DFT results

- clean Ta(110) surface, Cl atom (bonded to 3 Ta of the surface; one of 2 alike) of the adsorbed product of the step WCl4* → WCl3* + Cl* (earlier: WCl5 dissociates at its bond to Cl), coverage 0.81 per nm²: r²SCAN+rVV10 (remark: the product may have lower forms) distance from Cl to the nearest surface Ta atom 2.55 angstrom, Cl-Ta bond length to surface (max) 2.62 angstrom, z coordinate relative to the highest non-hydrogen atom of the slab without adsorbate 1.9 angstrom